First-principles data

crystal & space group & system & method & result \\
\hline
AlB2 & #191 & point defect Ag_{Al}, 1/24 substitution & MACE-MPA-0 (machine-learned potential) & substitution energy 2.16 eV \\
LaSc5Rh4 (1 1 0) surface & #123 & film 9.1 angstroms in thickness & r2SCAN+SOC & density of states within about 0.2 eV of the Fermi level 0.764 states/eV per atom \\
Zr2SbP & P63/mmc & (11-20) surface, 5.7 Å film & DFT (r2SCAN) & work function 4.10 eV \\
Cd2Al8Sb2AsP5Se2 & Pm & - & DFT (r2SCAN) & hole mass (harmonic mean over directions) 0.331 m_e; energy of mixing from CdAl4SbAs3Se and CdAl4SbP3Se in the Pm structure -0.119 meV/atom \\